First-principles data

compound  space group  case  method  calculated band gap [eV]
PtNi$_3$Ge$_4$  #6  -1% biaxial strain in the (100) plane  DFT-r2SCAN  0.00